formula  space group  system  method  remark  result
BaCrS3  No. 194  Yb on the Ba site, doped with 16.7% ytterbium  optB86b-vdW+SOC  4f moments left out  density of electronic states g(E) within roughly 0.4 eV on either side of the Fermi level 0.553 states/eV per atom; net magnetic moment of the simulation cell (spin only) 11.55 μB; largest local magnetic moment (spin contribution) 1.890 μB; magnitude of the largest atomic orbital magnetic moment 0.026 μB
Y8Sb3Te4S  No. 166  Mn on the Sb site, 1 of 6 replaced  r²SCAN+rVV10  -  density of electronic states g(E) within roughly 0.4 eV on either side of the Fermi level 0.461 states/eV per atom
Ni2Ge  No. 194  Cr on the Ge site, doped with 8.33% chromium  DFT-HSE06  doubtful: the cell isn't fully relaxed  density of electronic states g(E) within roughly 0.4 eV on either side of the Fermi level 0.311 states/eV per atom; spin polarisation of the electronic states near the Fermi level -5.52 %; net magnetic moment of the simulation cell (spin only) 12.2 μB; largest local magnetic moment (spin contribution) 3.567 μB
Mg3AuZn8  No. 160  -  DFT-PBEsol  -  density of electronic states g(E) within roughly 0.4 eV on either side of the Fermi level 0.251 states/eV per atom; modulus of rigidity (Hill average) 40.52 GPa; E_VRH 104.9 GPa; stiffness matrix element C11 147.7 GPa; stiffness matrix element C12 59.96 GPa; stiffness matrix element C13 46.62 GPa
CsCl-type VRu  -  Mg on the vanadium site, 1 of 16 replaced  DFT-PBEsol  doubtful  density of electronic states g(E) within roughly 0.4 eV on either side of the Fermi level 1.365 states/eV per atom
TaRu  No. 15  -  optB88-vdW  -  density of electronic states g(E) within roughly 0.4 eV on either side of the Fermi level 0.766 states/eV per atom
Ta2Nb3VC3  No. 156  neutral Nb-on-Ta antisite (site 2 of 2), periodic cell with 36 atoms  optB88-vdW  -  density of electronic states g(E) within roughly 0.4 eV on either side of the Fermi level 0.477 states/eV per atom
L12 Ni3Al  -  As on the Al site, 1 of 8 replaced  HLE17  -  density of electronic states g(E) within roughly 0.4 eV on either side of the Fermi level 0.799 states/eV per atom; spin polarisation of the electronic states near the Fermi level -29.48 %; net magnetic moment of the simulation cell (spin only) 3.339 μB; largest local magnetic moment (spin contribution) 0.165 μB
hexagonal WC  -  -  DFT-PBEsol  -  density of electronic states g(E) within roughly 0.4 eV on either side of the Fermi level 0.159 states/eV per atom
Hf4S4SeTe3  No. 156  -  rev-vdW-DF2  -  density of electronic states g(E) within roughly 0.4 eV on either side of the Fermi level 0.257 states/eV per atom
TaNb2O6  No. 136  -  optB88-vdW  -  density of electronic states g(E) within roughly 0.4 eV on either side of the Fermi level 0.321 states/eV per atom
AlFe9Si6  No. 12  distant dopant pair  DFT-HSE06  -  density of electronic states g(E) within roughly 0.4 eV on either side of the Fermi level 0.228 states/eV per atom; spin polarisation of the electronic states near the Fermi level -23.76 %; largest local magnetic moment (spin contribution) 2.611 μB
merenskyite (PdTe2)  -  Fe on the Pd site, 1 of 9 replaced  DFT-PBEsol  -  density of electronic states g(E) within roughly 0.4 eV on either side of the Fermi level 0.460 states/eV per atom
CaLaInSn  No. 216  neutral native Sn interstitial, periodic cell with 32 atoms  DFT-r2SCAN  -  density of electronic states g(E) within roughly 0.4 eV on either side of the Fermi level 0.577 states/eV per atom
Hf5Pd3  No. 123  Ni on the Pd site (site 1 of 2), 1 of 12 replaced  HLE17  -  density of electronic states g(E) within roughly 0.4 eV on either side of the Fermi level 0.871 states/eV per atom
V5RuSi2  P-4m2  -  DFT (LDA)  -  density of electronic states g(E) within roughly 0.4 eV on either side of the Fermi level 0.619 states/eV per atom
BaInO3  No. 221  Al on the In site, 1 of 7 replaced  DFT-HSE06  doubtful: the cell isn't fully relaxed  density of electronic states g(E) within roughly 0.4 eV on either side of the Fermi level 0.575 states/eV per atom
Ba2ScPd4Sb3  No. 115  neutral Pd vacancy defect (site 2 of 3), periodic cell with 30 atoms  optB88-vdW  -  density of electronic states g(E) within roughly 0.4 eV on either side of the Fermi level 0.569 states/eV per atom
D019 MoCo3  No. 194  -  DFT-PBEsol  -  density of electronic states g(E) within roughly 0.4 eV on either side of the Fermi level 0.907 states/eV per atom; spin polarisation of the electronic states near the Fermi level -1.27 %; largest local magnetic moment (spin contribution) 0.315 μB
Mo2AlC  R3m  Ta substituting for Mo (site 2 of 2), 1 in 14  DFT-HSE06  -  density of electronic states g(E) within roughly 0.4 eV on either side of the Fermi level 0.403 states/eV per atom
C49 ZrSi2  -  Fe on the Si site (next to 2 Si and 6 Zr), 1 of 36 replaced  DFT (LDA)  -  density of electronic states g(E) within roughly 0.4 eV on either side of the Fermi level 0.264 states/eV per atom; spin polarisation of the electronic states near the Fermi level -6.60 %; net magnetic moment of the simulation cell (spin only) 3.212 μB; largest local magnetic moment (spin contribution) 2.681 μB
NiAs-type AlP  -  Ge on the P site, 1 of 24 replaced  optB86b-vdW  -  density of electronic states g(E) within roughly 0.4 eV on either side of the Fermi level 0.205 states/eV per atom
Ca4Ag3PdZn2  No. 5  -  DFT-PBEsol  -  density of electronic states g(E) within roughly 0.4 eV on either side of the Fermi level 0.537 states/eV per atom; enthalpy of mixing ΔH_mix from the Immm end members Ca2Pd2Zn and Ca2Ag2Zn 4.47 meV atom⁻¹
TiMoAlN  No. 164  neutral Mo vacancy defect, periodic cell with 32 atoms  r²SCAN+SOC  -  density of electronic states g(E) within roughly 0.4 eV on either side of the Fermi level 0.411 states/eV per atom
CrB-type NbB  No. 63  S on the B site, 1 of 14 replaced  DFT-r2SCAN  -  density of electronic states g(E) within roughly 0.4 eV on either side of the Fermi level 0.305 states/eV per atom
5H-CaAlSi  -  As on the Si site (site 3 of 3), 1 of 20 replaced  DFT (LDA)  -  density of electronic states g(E) within roughly 0.4 eV on either side of the Fermi level 0.343 states/eV per atom
HfTiNi4  No. 216  neutral Ti-on-Ni antisite, periodic cell with 24 atoms  DFT (LDA)  -  density of electronic states g(E) within roughly 0.4 eV on either side of the Fermi level 1.047 states/eV per atom
Hf3Zr3CoSb2  No. 189  -  DFT-r2SCAN  -  density of electronic states g(E) within roughly 0.4 eV on either side of the Fermi level 0.744 states/eV per atom
SrCaAg  No. 107  neutral Ca vacancy defect, periodic cell with 27 atoms  DFT-PBEsol  -  density of electronic states g(E) within roughly 0.4 eV on either side of the Fermi level 0.863 states/eV per atom
Y3Sc2  R-3m  -  r²SCAN+SOC  -  density of electronic states g(E) within roughly 0.4 eV on either side of the Fermi level 1.618 states/eV per atom
In8Bi4SeS3  No. 21  -  DFT-PBEsol  -  density of electronic states g(E) within roughly 0.4 eV on either side of the Fermi level 0.317 states/eV per atom; highest Gamma-point phonon wavenumber of the calculated cell 193.4 cm-1
Ba4TeSI2  No. 65  -  SG4  -  density of electronic states g(E) within roughly 0.4 eV on either side of the Fermi level 0.414 states/eV per atom